{"formula": "Ni(PF3)4/Ni2Al3(10-11) (Al-terminated)", "xc": "detailed balance with unit sticking on r2SCAN+rVV10//rev-vdW-DF2", "remark": "the same calculation in rev-vdW-DF2 missed its lab check on binding energies", "log10 of the desorption rate constant in s⁻¹ (200 °C)": 11.5, "log10 of the desorption rate constant in s⁻¹ (300 °C)": 12.3, "log10 of the desorption rate constant in s⁻¹ (400 °C)": 12.9}